Computed values

| compound | case | method | remark | result |
|---|---|---|---|---|
| the gas-phase ligand exchange SiH2Cl2 + Al(CH3)3 → SiH2ClCH3 + Al(CH3)2Cl | - | PW6B95-D3(BJ)//ωB97X-D3(BJ) | not checked against measurements | H(TS) − H(separated reactants) at 298 K on the singlet (S = 0) surface 48.4 kJ/mol |
| gas-phase reaction Se(NiPr2)2 → SeH(NiPr2) + iPrN=CMe2 | - | PBE0-D3(BJ) | not checked against measurements | HTS − H_reactants at 298 K, single step 154.8 kJ/mol; one-step activation entropy at 298 K and 1 bar -2 J/(mol K) |
| gas-phase reaction between MoO2Cl2 and NH3 yielding the addition product Mo(NH2O)(OH)Cl2 | - | r²SCAN-D4//ωB97X-D3(BJ) | not checked against measurements | H(TS) − H(separated reactants) at 298 K on the triplet (S = 1) surface 310.8 kJ/mol |
| gas-phase reaction Si(NEt2)4 + NH3 → Si(NH2)(NEt2)3 + HNEt2 | - | r²SCAN-D4//PBE0-D3(BJ) | not checked against measurements; the barrier from the reactants' complex may be much higher | one-step enthalpic barrier at 298 K, measured from the isolated reactants 171.0 kJ/mol |
| gas-phase reaction AlF3 + H2O → AlF2(OH) + HF | - | PBE0-D3(BJ) | not checked against measurements; the saddle lies below the separated products; the barrier from the reactants' complex may be much higher | one-step enthalpic barrier at 298 K, measured from the isolated reactants 9.1 kJ/mol; ΔS^‡ of the elementary step at 298 K and 1 bar, vs. separated reactants -124 J/(mol K) |
| the gas-phase abstraction Ru(CH2CHCHCH2)(PhEt) + OH → Ru(cyclo[C(CHCH3)CHCHCHCHCH])(CH2CHCHCH2) + H2O | PhEt: ethylbenzene | ωB97M-V//ωB97X-D3(BJ) | this method missed its lab check on activation energies | enthalpy of activation at 298 K (doublet pathway, from separated reactants) -54.4 kJ/mol |
| gas-phase reaction Mg(NEtMe)2 → MgH(NEtMe) + MeN=CHMe | - | ωB97M-V//PBE0-D3(BJ) | not checked against measurements; the saddle lies below the separated products | HTS − H_reactants at 298 K, single step 118.9 kJ/mol; Gibbs free energy of activation at 298 K and 1 bar (one step) 119 kJ/mol; Gibbs free energy of activation at 500 K and 1 bar (one step) 118 kJ/mol; Gibbs free energy of activation at 700 K and 1 bar (one step) 117 kJ/mol |
| gas-phase reaction Rh(thd)(CO)2 + H2 → RhH(CO)2 + Hthd | thd: 2,2,6,6-tetramethyl-3,5-heptanedionato | r²SCAN-D4//ωB97M-V | not checked against measurements; the saddle lies below the separated products; oxidative addition wasn't searched | one-step enthalpic barrier at 298 K, measured from the isolated reactants 117.3 kJ/mol |
| gas-phase silylation Sc(MeCp)3 + SiH4 → Sc(MeCp)2(SiH3) + MeCpH | MeCpH: 1-methylcyclopentadiene | PBE0-D3(BJ)//ωB97X-D3(BJ) | not checked against measurements; the saddle lies below the separated products | H(TS) − H(separated reactants) at 298 K on the singlet (S = 0) surface 68.2 kJ/mol |
| gas-phase reaction SiH3(NMe2) + HF → SiH2F(NMe2) + H2 | - | PBE0-D3(BJ) | not checked against measurements; the barrier from the reactants' complex may be much higher | one-step enthalpic barrier at 298 K, measured from the isolated reactants 93.2 kJ/mol; ΔS^‡ of the elementary step at 298 K and 1 bar, vs. separated reactants -145 J/(mol K) |
| ligand-exchange pathway from Ni(CH2CHCH2)2 + SiH2Cl2 to Ni(CH2CHCH2)Cl + SiH2ClCH2CHCH2 in the gas phase | - | ωB97M-V//ωB97X-D3(BJ) | not checked against measurements | H(TS) − H(separated reactants) at 298 K on the singlet (S = 0) surface 72.0 kJ/mol |
| gas-phase reaction Al(NMe2)3 + NH3 → Al(NH2)(NMe2)2 + HNMe2 | - | r²SCAN-D4//PBE0-D3(BJ) | not checked against measurements; the saddle lies below the separated products; the reactants first form a complex; the barrier from the reactants' complex may be much higher | one-step enthalpic barrier at 298 K, measured from the isolated reactants -39.2 kJ/mol |
| gas-phase reaction Cr(acac)3 + NH3 → Cr(NH2)(acac)2 + Hacac | acac: acetylacetonato | r²SCAN-D4//PBE0-D3(BJ) | not checked against measurements; the saddle lies below the separated products; the barrier from the reactants' complex may be much higher | one-step enthalpic barrier at 298 K, measured from the isolated reactants 134.5 kJ/mol |
| gas-phase reaction WF6 + B(OH)(OSiH3)2 → W(OB(OSiH3)2)F5 + HF | second reactant: a molecular model of boron's hydroxyl; surface modeled: silica | r²SCAN-D4//ωB97X-D3(BJ) | not checked against measurements | H(TS) − H(separated reactants) at 298 K on the singlet (S = 0) surface 71.6 kJ/mol |
| gas-phase H2O activation by RhCl(PF3) through oxidative addition to yield RhH(OH)Cl(PF3) | - | CCSD(T)//ωB97X-D3(BJ) | the same calculation in ωB97M-V missed its lab check on activation energies; its basis overbinds saddles with such heavy atoms, so the barrier is probably too low | H(TS) − H(separated reactants) at 298 K on the singlet (S = 0) surface -0.3 kJ/mol |
| the gas-phase reaction Ga(NEt2)3 → Ga(NHEt)(NEt2)2 + C2H4 | - | PBE0-D3(BJ) | not checked against measurements | HTS − H_reactants at 298 K, single step 260.8 kJ/mol; one-step activation entropy at 298 K and 1 bar -3 J/(mol K) |